Simulation summary

1. ordered Zr$_{0.5}$Ti$_{0.5}$Si$_2$ (space group Amm2, #38), Al$_{\mathrm{Si}}$ (site 4 of 4), 1 in every 20 substituted: PBEsol (remark: doubtful: the average over energy may be far from the value at the Fermi level itself, and can even change the other way) density of states within about 0.4 eV of the Fermi level 0.264 states/eV per atom
2. AuBe5-type Ni$_5$Hf, Pd$_{\mathrm{Ni}}$ (16-fold site), 1 in every 20 substituted: PBEsol (remark: doubtful) density of states within about 0.4 eV of the Fermi level 1.046 states/eV per atom
3. ordered W$_{0.5}$Mo$_{0.5}$N (space group P3m1, #156), vanadium on the W site (site 2 of 3), doped with 11.1% vanadium: PBE density of states within about 0.4 eV of the Fermi level 0.709 states/eV per atom
4. TiNbSr$_2$O$_6$ (space group P4/mmm, #123): PBEsol density of states within about 0.4 eV of the Fermi level 0.204 states/eV per atom